First-principles data

Crystal & Space group & Theory & Result \\
\hline
Ni$_2$InGaO$_5$ & P-1 & r²SCAN+U & ρ$_{calc}$ 6.57 g/cc \\
magnesium zirconate & R3c & r²SCAN+U & ρ$_{calc}$ 4.73 g/cc \\
La$_6$Co$_5$GeC$_5$ & P-1 & DFT-r2SCAN & ρ$_{calc}$ 7.10 g/cc; decomposition energy ΔE$_d$ (compound minus competing phases) 100 meV/atom; cohesive energy (E$_{coh}$) 5.48 eV/atom; D(E$_F$) 0.41 per eV per atom \\
Li$_3$WO$_4$(OH) & Cc & DFT-r2SCAN & ρ$_{calc}$ 5.29 g/cc; decomposition energy ΔE$_d$ (compound minus competing phases) 29 meV/atom; cohesive energy (E$_{coh}$) 5.10 eV/atom \\